First-principles data

## ordered Si0.75Ge0.25O2 (#47)
r²SCAN results
remark: without LO-TO splitting
top zone-centre optical mode: 946 cm-1

## ZrAuSn2 (#123)
PBEsol results
remark: without LO-TO splitting
top zone-centre optical mode: 189 cm-1

## Ta2V2CN (#6)
PET-OMAD-S (machine-learned potential) results
remark: without LO-TO splitting
top zone-centre optical mode: 714 cm-1

## PdAg8 (#139)
MACE-MPA-0 (machine-learned potential) results
remark: without LO-TO splitting
top zone-centre optical mode: 138 cm-1

## ordered Ge0.625Si0.375 (#160)
PBEsol results
remark: without LO-TO splitting
top zone-centre optical mode: 400 cm-1

## NiZnTe (P4/nmm)
HSE06 results
remark: without LO-TO splitting
top zone-centre optical mode: 190 cm-1

## In2BiSbS4 (P2/m)
r²SCAN results
remark: without LO-TO splitting
top zone-centre optical mode: 225 cm-1

## Cu2CdGeSSe3 (#8), at 1 GPa
r²SCAN results
remark: without LO-TO splitting
top zone-centre optical mode: 346 cm-1